| formula | space group | case | method | result | lab value |
|---|---|---|---|---|---|
| HfZrO4 | Pc | - | PBE | hole mass (harmonic mean over directions) 1.831 m_e | - |
| theta-aluminum oxide | - | ε_[001] = +2%, uniaxial | PBEsol | calculated band gap 4.43 eV | unstrained Al2O3 (θ, C2/m): band gap 7.4 eV |